Within r2SCAN+DMFT on the frontier bands at 600 K, orthorhombic Ba3 Se5 V1 in Pnma (bands: r2scan, kelvin: 600) is found to have a z component of the instantaneous local moment in frontier-band DMFT of 1 μ_B.